optB86b-vdW on r2SCAN geometries run on NbN (P-6m2), Fe diffusion via vacancies, on the Nb sublattice, in a pair with one Nb vacancy (remark: not checked against measurements; activation energies built on it missed their lab check) finished: migration barrier within the (001) plane = 2.45 eV, upper-bound activation energy for migration in three dimensions = 3.48 eV, highest transition-state energy among the impurity hops, referenced to the ground-state impurity–vacancy complex = 1.56 eV
PBEsol run on BN (F-43m), interstitial Pt diffusion, path: the lowest for long-range travel, charge 0 (remark: not checked against measurements) finished: Em = 3.86 eV, pressure derivative of the migration barrier, dE_m/dP = -1.2 Å³, strain derivative of the migration barrier for biaxial strain in the (001) plane (tensile positive), minimum over orientations = -12 meV/%, biaxial strain sensitivity of the activation energy for migration, (001) plane, tension positive, signed maximum over orientations = 105 meV/%, lowest (signed) strain coefficient of the migration energy among orientations, under uniaxial tension along [110] = -19 meV/%, maximum strain derivative of the migration barrier over orientations, uniaxial stress along [110] (tensile strain positive) = 60 meV/%
r²SCAN run on hexagonal La2O3 (P-3m1), Au migration by the interstitial mechanism, path: the lowest for long-range travel within one plane, charge +1 (remark: not checked against measurements) finished: Em = 0.42 eV
RPBE on r2SCAN geometries run on W2N (I41/amd), Si migration by the interstitial mechanism (remark: not checked against measurements; the host's order may not be its lowest; a lower, disordered structure isn't counted) finished: migration barrier within the (001) plane = 1.80 eV, barrier to long-range 3D migration = 2.45 eV, formation energy of the highest transition state for Si migration, referenced to bulk Si = 5.74 eV
r²SCAN run on H interstitial transport along the (011) twin in C54-structured TiSi₂, cell setting with a < b < c (remark: not checked against measurements) finished: migration barrier Em, [100] direction = 0.91 eV, migration barrier Em, [01-1] direction = 0.84 eV, lowest-direction migration energy relative to bulk = 0.45 eV, migration barrier in the easiest direction minus the bulk's, plus the segregation energy = 0.00 eV
RPBE on r2SCAN geometries run on IrAl (Pm-3m), Sn diffusion via vacancies, on the Al sublattice, in a pair with one Al vacancy (remark: not checked against measurements; an upper bound; activation energies built on it missed their lab check) finished: barrier to long-range 3D migration = 1.97 eV, highest transition-state energy among the impurity hops, referenced to the ground-state impurity–vacancy complex = 1.82 eV
PBEsol run on diffusion of the pair of substitutional Cl and a vacancy on Al sites along the Σ5 (310)[001] symmetric tilt grain boundary in L12 Al3Sc (remark: not checked against measurements) finished: migration barrier Em, [001] direction = 1.38 eV
RPBE on r2SCAN geometries run on ScAl (Pm-3m), Li diffusion via vacancies, on the Al sublattice, in a pair with one Al vacancy (remark: not checked against measurements; the whole cell distorts, so it may depend on the cell's size; an upper bound; activation energies built on it missed their lab check) finished: barrier to long-range 3D migration = 2.55 eV, highest transition-state energy among the impurity hops, referenced to the ground-state impurity–vacancy complex = 1.78 eV
PBEsol on r2SCAN geometries run on Ti₂CN (I4₁/amd), Mg diffusion via vacancies, ordered-alloy cell, substitutional defect at Ti as a complex with a Ti monovacancy (remark: not checked against measurements; activation energies built on it missed their lab check) finished: barrier to long-range 3D migration = 4.51 eV, highest transition-state energy among the impurity hops, referenced to the ground-state impurity–vacancy complex = 3.45 eV
PBEsol on r2SCAN geometries run on MoP (P-6m2), Si diffusion via vacancies, on the P sublattice, in a pair with one P vacancy (remark: not checked against measurements; activation energies built on it missed their lab check) finished: migration barrier within the (001) plane = 1.92 eV, upper-bound activation energy for migration in three dimensions = 4.54 eV, highest transition-state energy among the impurity hops, referenced to the ground-state impurity–vacancy complex = 1.57 eV
optB86b-vdW on r2SCAN geometries run on NbAl3 (I4/mmm), Hf migration by the vacancy mechanism, on Al's site, paired with a vacancy of Al (remark: not checked against measurements; an upper bound; activation energies built on it missed their lab check) finished: migration barrier within the (001) plane = 1.20 eV, upper-bound activation energy for migration in three dimensions = 1.62 eV, highest transition-state energy among the impurity hops, referenced to the ground-state impurity–vacancy complex = 0.47 eV
RPBE on r2SCAN geometries run on CoSi₂ (Fm-3m), Be diffusion via vacancies, on the Si sublattice, in a pair with one Si vacancy (remark: not checked against measurements; an upper bound; activation energies built on it missed their lab check) finished: barrier to long-range 3D migration = 1.43 eV, highest transition-state energy among the impurity hops, referenced to the ground-state impurity–vacancy complex = 0.86 eV
r²SCAN run on Ni2Si (Pnma), Ag migration by the vacancy mechanism, on Ni's site, paired with a vacancy of Ni, axes b < a < c (remark: not checked against measurements; activation energies built on it missed their lab check) finished: activation energy for migration in the [010] direction = 1.30 eV, upper bound on the migration barrier within the (001) plane = 1.45 eV, upper-bound activation energy for migration in three dimensions = 1.65 eV, highest transition-state energy among the impurity hops, referenced to the ground-state impurity–vacancy complex = 1.25 eV
DD-PBE0 run on diffusion of the pair of substitutional La and a vacancy on Hf sites in bulk monoclinic HfO2, in the -5 charge state (remark: the same calculation in r2SCAN missed its lab check; no finite-size charge correction) finished: migration energy barrier = 3.53 eV
RPBE run on diffusion of the pair of substitutional Ti and a vacancy on Al sites in bulk θ-CuAl2 (remark: not checked against measurements) finished: migration energy barrier = 1.33 eV
optB86b-vdW on r2SCAN geometries run on HfB₂ (P6/mmm), interstitial Sn diffusion (remark: not checked against measurements) finished: migration barrier within the (001) plane = 3.31 eV, upper-bound activation energy for migration in three dimensions = 6.10 eV, relative energy of the true interstitial configuration, referenced to the most stable configuration with the atom on a host site = 5.21 eV, Em for the direct interstitial mechanism, solute never residing on a host site = 0.93 eV
HSE06 run on rutile GeO₂, interstitial Br diffusion, path: the lowest for long-range travel along one line, charge +1 (remark: not checked against measurements) finished: Em = 0.79 eV, pressure derivative of the migration barrier, dE_m/dP = -0.3 Å³, ∂Em/∂ε_biax in the (001) plane, tensile strain positive = -42 meV/%, lowest (signed) strain coefficient of the migration energy among orientations, under uniaxial tension along [100] = -24 meV/%, maximum strain derivative of the migration barrier over orientations, uniaxial stress along [100] (tensile strain positive) = 1 meV/%
PBEsol on r2SCAN geometries run on MoSi₂ (I4/mmm), interstitial Sb diffusion (remark: not checked against measurements) finished: migration barrier within the (001) plane = 2.90 eV, upper-bound activation energy for migration in three dimensions = 4.12 eV
r²SCAN run on Ni₅Al₃ (Cmmm), Al interstitial, a < b setting (remark: this method missed its lab check on diffusion in compounds; its lowest form is Al on Ni's site plus Ni interstitial; a lower path may exist; the path runs obliquely to this direction) finished: Em along b = 1.52 eV, activation energy for diffusion along b (formation + migration), stoichiometric crystal at 300 °C = 5.59 eV
optB86b-vdW on r2SCAN geometries run on Ti₅Si₃ (P6₃/mcm), Cr diffusion via vacancies, on the Ti sublattice, in a pair with one Ti vacancy (remark: not checked against measurements; activation energies built on it missed their lab check) finished: activation energy for migration in the [001] direction = 3.01 eV, upper-bound activation energy for migration in three dimensions = 3.89 eV, highest transition-state energy among the impurity hops, referenced to the ground-state impurity–vacancy complex = 3.46 eV
RPBE run on diffusion of the interstitial O along the coincidence interface of Si-terminated CoSi2(111) with Ru(0001), matched at 7:13 surface cells, rotated by 5.2°, Ru strained by 2% and 2% (remark: the same calculation in r2SCAN missed its lab check; an idealized interface) finished: migration barrier Em, [-101] direction = 1.48 eV, migration barrier Em, [1-21] direction = 1.48 eV, lowest-direction migration energy relative to bulk = 0.60 eV, migration barrier in the easiest direction minus the bulk's, plus the segregation energy = -0.21 eV
RPBE on r2SCAN geometries run on IrO₂ (P4₂/mnm), interstitial Si diffusion (remark: not checked against measurements) finished: activation energy for migration in the [001] direction = 0.93 eV, barrier to long-range 3D migration = 1.34 eV, formation energy of the highest transition state for Si migration, referenced to bulk Si = 1.73 eV
RPBE on r2SCAN geometries run on ZrSi₂ (Cmcm), Hf diffusion via vacancies, on Zr's site, paired with a Zr vacancy, axes c < a < b (remark: not checked against measurements; activation energies built on it missed their lab check) finished: migration barrier within the (010) plane = 5.04 eV, upper-bound activation energy for migration in three dimensions = 5.59 eV, highest transition-state energy among the impurity hops, referenced to the ground-state impurity–vacancy complex = 4.90 eV
r²SCAN run on MoC (P-6m2), Ga diffusion via vacancies, on the C sublattice, in a pair with one C vacancy (remark: not checked against measurements; activation energies built on it missed their lab check) finished: migration barrier within the (001) plane = 2.42 eV, upper-bound activation energy for migration in three dimensions = 4.95 eV, highest transition-state energy among the impurity hops, referenced to the ground-state impurity–vacancy complex = 1.63 eV